{"formula": "BeSi2O5", "sg": "P-1", "xc": "r²SCAN+rVV10", "shear modulus G [GPa]": 49, "Young's modulus [GPa]": 125}
{"formula": "BiInO2", "sg": "P63/mmc", "xc": "r²SCAN+rVV10", "shear modulus G [GPa]": 42, "Young's modulus [GPa]": 113}
{"formula": "LaAuGe", "sg": "P6_3mc", "xc": "r2SCAN", "shear modulus G [GPa]": 43, "Young's modulus [GPa]": 110}
{"formula": "Nb2Fe3Ge", "sg": "P63/mmc", "xc": "r²SCAN+rVV10", "shear modulus G [GPa]": 96, "Young's modulus [GPa]": 245}
{"formula": "Fe2O3", "sg": "Pc", "xc": "r²SCAN+U", "shear modulus G [GPa]": 67, "Young's modulus [GPa]": 178, "experiment": "Fe2O3 (hematite, R-3c): shear modulus 91 GPa (298 K, isotropic average), Young's modulus 275 GPa"}
{"formula": "Li2TlBi", "sg": "R-3m", "xc": "r²SCAN+rVV10", "shear modulus G [GPa]": 22, "Young's modulus [GPa]": 53}
{"formula": "Fe11O16", "sg": "Cc", "xc": "r²SCAN+U", "shear modulus G [GPa]": 64, "Young's modulus [GPa]": 170}
{"formula": "Ti4IrN3", "sg": "P63/mmc", "xc": "r2SCAN", "shear modulus G [GPa]": 114, "Young's modulus [GPa]": 300}
{"formula": "rutile-type ZrO2", "sg": "P4_2/mnm", "xc": "r2SCAN", "shear modulus G [GPa]": 99, "Young's modulus [GPa]": 257, "experiment": "ZrO2 (monoclinic, P21/c): shear modulus 97 GPa (polycrystal, extrapolated to zero porosity); ZrO2 (phase not stated): Young's modulus 205 GPa (structural ceramic)"}
{"formula": "ZrMoMn", "sg": "Imma", "xc": "r2SCAN", "shear modulus G [GPa]": 66, "Young's modulus [GPa]": 172}
{"formula": "Sc2Se3", "sg": "Fddd", "xc": "r2SCAN", "shear modulus G [GPa]": 35, "Young's modulus [GPa]": 87}
{"formula": "beta-CuNb2O6", "xc": "r²SCAN+U", "shear modulus G [GPa]": 68, "Young's modulus [GPa]": 175}
{"formula": "ScVIr5SnB2", "sg": "Pmc2_1", "xc": "r2SCAN", "shear modulus G [GPa]": 117, "Young's modulus [GPa]": 302}
{"formula": "Al2SiO5", "sg": "C2/m", "xc": "r2SCAN", "shear modulus G [GPa]": 118, "Young's modulus [GPa]": 296, "experiment": "Al2SiO5 (sillimanite, Pnma): shear modulus 91.5 GPa (single crystal, 298 K, isotropic average), Young's modulus 236 GPa (single crystal, isotropic average)"}
{"formula": "Ni2CrGeO6", "sg": "P1", "xc": "r²SCAN+U", "shear modulus G [GPa]": 102, "Young's modulus [GPa]": 262}
{"formula": "Fe21Al8O40", "sg": "P1", "xc": "r²SCAN+U", "shear modulus G [GPa]": 76, "Young's modulus [GPa]": 200}